Simulation summary

| formula | space group | functional | remark | result |
|---|---|---|---|---|
| Bi2Ni2S5 | P-3 | r2SCAN+rVV10 | the magnetic order is undecided | maximum local magnetic moment 1.37 μB; magnetisation μ0M 0.03 T |
| Mg₂MnRuN₄ | Cm, monoclinic | r²SCAN | - | maximum local magnetic moment 2.62 μB; magnetisation μ0M 0.16 T; energy of the lowest non-ferromagnetic order relative to the ferromagnetic state -22 meV per magnetic atom |
| Al₃CO₂ | R3̄m, rhombohedral | r2SCAN+rVV10 | the magnetic order is undecided | maximum local magnetic moment 0.04 μB; magnetisation μ0M 0.11 T; unsigned degree of spin polarisation at EF 25 % |
| Sr6Ge | P-31m | r²SCAN | the magnetic order is undecided | maximum local magnetic moment 0.20 μB; magnetisation μ0M 0.06 T; unsigned degree of spin polarisation at EF 46 % |
| W₂FePd | P4/nmm, tetragonal | r²SCAN | - | maximum local magnetic moment 3.08 μB; magnetisation μ0M 0.00 T; unsigned degree of spin polarisation at EF 0.00 %; energy of the lowest non-ferromagnetic order relative to the ferromagnetic state -5 meV per magnetic atom |
| Ti2NbMo | Pmmm | r²SCAN | the magnetic order is undecided | maximum local magnetic moment 0.46 μB; magnetisation μ0M 0.00 T; unsigned degree of spin polarisation at EF 0.00 %; energy of the lowest non-ferromagnetic order relative to the ferromagnetic state -2 meV per magnetic atom |
| Y2CoNi | I41md | r²SCAN | - | maximum local magnetic moment 1.52 μB; magnetisation μ0M 0.00 T; unsigned degree of spin polarisation at EF 0.00 %; energy of the lowest non-ferromagnetic order relative to the ferromagnetic state -19 meV per magnetic atom |
| SrMn₂N₂ | I4/mmm, tetragonal | r²SCAN | - | maximum local magnetic moment 3.21 μB; magnetisation μ0M 0.00 T; energy of the lowest non-ferromagnetic order relative to the ferromagnetic state -592 meV per magnetic atom |
| Au₂MoCO₆ | P1̄, triclinic | r2SCAN+rVV10 | - | maximum local magnetic moment 0.56 μB; magnetisation μ0M 0.01 T; unsigned degree of spin polarisation at EF 43 %; energy of the lowest non-ferromagnetic order relative to the ferromagnetic state -14 meV per magnetic atom |
| Zn₃Mn₅O₈ | I4̄3m, cubic | r2SCAN+U | - | maximum local magnetic moment 4.02 μB; magnetisation μ0M 0.00 T; energy of the lowest non-ferromagnetic order relative to the ferromagnetic state -121 meV per magnetic atom |
| Y₆Co₃Ni | Cm, monoclinic | r²SCAN | - | maximum local magnetic moment 1.40 μB; magnetisation μ0M 0.00 T; unsigned degree of spin polarisation at EF 0.00 %; energy of the lowest non-ferromagnetic order relative to the ferromagnetic state -30 meV per magnetic atom |
| CoSnWO₆ | Pbcn, orthorhombic | r2SCAN+U+rVV10 | - | maximum local magnetic moment 2.62 μB; magnetisation μ0M 0.00 T; energy of the lowest non-ferromagnetic order relative to the ferromagnetic state -2 meV per magnetic atom |
| KFe4O8 | I4/m | r²SCAN | - | maximum local magnetic moment 3.29 μB; magnetisation μ0M 0.10 T; unsigned degree of spin polarisation at EF 92 %; energy of the lowest non-ferromagnetic order relative to the ferromagnetic state -145 meV per magnetic atom |
| monoclinic Nb₁₂O₂₉ | - | r²SCAN | the magnetic order is undecided | maximum local magnetic moment 0.10 μB; magnetisation μ0M 0.03 T; unsigned degree of spin polarisation at EF 57 %; energy of the lowest non-ferromagnetic order relative to the ferromagnetic state 7 meV per magnetic atom |
| MnFe₂F₈ | Cmmm, orthorhombic | r2SCAN+U | - | maximum local magnetic moment 4.07 μB; magnetisation μ0M 0.00 T; energy of the lowest non-ferromagnetic order relative to the ferromagnetic state -107 meV per magnetic atom |
| ZnMn₂WO₆ | R3, rhombohedral | r2SCAN+U+rVV10 | - | maximum local magnetic moment 4.16 μB; magnetisation μ0M 0.00 T; energy of the lowest non-ferromagnetic order relative to the ferromagnetic state -21.3 meV per magnetic atom |
| Ti₂VCoZnSi | P2₁/m, monoclinic | r²SCAN | - | maximum local magnetic moment 1.08 μB; magnetisation μ0M 0.00 T; unsigned degree of spin polarisation at EF 0.00 % |
| BaLaCu2O4 | Pmma | HSE | - | maximum local magnetic moment 0.67 μB; magnetisation μ0M 0.00 T; energy of the lowest non-ferromagnetic order relative to the ferromagnetic state -191 meV per magnetic atom |
| Y2Mn3P4 | C2/m | r2SCAN+rVV10 | - | maximum local magnetic moment 3.77 μB; magnetisation μ0M 0.00 T; unsigned degree of spin polarisation at EF 0.00 %; energy of the lowest non-ferromagnetic order relative to the ferromagnetic state -244 meV per magnetic atom |
| MnWSiS6 | Pc | r2SCAN+rVV10 | - | maximum local magnetic moment 2.79 μB; magnetisation μ0M 0.00 T; energy of the lowest non-ferromagnetic order relative to the ferromagnetic state -39 meV per magnetic atom |
| KFeSiO₄ | P2₁/c, monoclinic | r2SCAN+U | - | maximum local magnetic moment 3.79 μB; magnetisation μ0M 0.00 T; energy of the lowest non-ferromagnetic order relative to the ferromagnetic state -8.2 meV per magnetic atom |
| CuAl3O6 | P-3m1 | r²SCAN | the magnetic order is undecided | maximum local magnetic moment 1.02 μB; magnetisation μ0M 0.25 T; energy of the lowest non-ferromagnetic order relative to the ferromagnetic state 0.0 meV per magnetic atom |
| Ga₂RuO₅ | P1̄, triclinic | r²SCAN | - | maximum local magnetic moment 1.14 μB; magnetisation μ0M 0.00 T; energy of the lowest non-ferromagnetic order relative to the ferromagnetic state -12 meV per magnetic atom |
| Mn₃Fe₉O₁₆ | Cm, monoclinic | r2SCAN+U | - | maximum local magnetic moment 3.99 μB; magnetisation μ0M 0.79 T; energy of the lowest non-ferromagnetic order relative to the ferromagnetic state -154 meV per magnetic atom |
| Li₁₀Fe₆V(PO₄)₈ | P1, triclinic | r2SCAN+U | the magnetic order is undecided | maximum local magnetic moment 3.48 μB; magnetisation μ0M 0.06 T; energy of the lowest non-ferromagnetic order relative to the ferromagnetic state -10 meV per magnetic atom |
| Cu6InO8 | Fm-3m | r2SCAN+U | the magnetic order is undecided | maximum local magnetic moment 0.63 μB; magnetisation μ0M 0.06 T; energy of the lowest non-ferromagnetic order relative to the ferromagnetic state -29 meV per magnetic atom |
| Cs₉Os₄O₂₁ | P1, triclinic | r²SCAN | the magnetic order is undecided | maximum local magnetic moment 0.91 μB; magnetisation μ0M 0.01 T |
| NiV₆Te₆ | P6̄2m, hexagonal | r2SCAN+rVV10 | - | maximum local magnetic moment 2.41 μB; magnetisation μ0M 0.00 T; energy of the lowest non-ferromagnetic order relative to the ferromagnetic state -168 meV per magnetic atom |
| Li₃MnO₄ | Pmn2₁, orthorhombic | r2SCAN+U | the magnetic order is undecided | maximum local magnetic moment 1.58 μB; magnetisation μ0M 0.28 T; energy of the lowest non-ferromagnetic order relative to the ferromagnetic state 0.0 meV per magnetic atom |
| W2CrCu3 | P63/mmc | r²SCAN | - | maximum local magnetic moment 2.26 μB; magnetisation μ0M 0.00 T; unsigned degree of spin polarisation at EF 0.00 %; energy of the lowest non-ferromagnetic order relative to the ferromagnetic state -45 meV per magnetic atom |
| Bi₂CrSbS₆ | R3̄m, rhombohedral | r2SCAN+rVV10 | the magnetic order is undecided | maximum local magnetic moment 2.91 μB; magnetisation μ0M 0.15 T; unsigned degree of spin polarisation at EF 40 %; energy of the lowest non-ferromagnetic order relative to the ferromagnetic state 1 meV per magnetic atom |
| FeCoB | Fmmm, orthorhombic | r²SCAN | - | maximum local magnetic moment 2.40 μB; unsigned degree of spin polarisation at EF 59 %; energy of the lowest non-ferromagnetic order relative to the ferromagnetic state 102 meV per magnetic atom |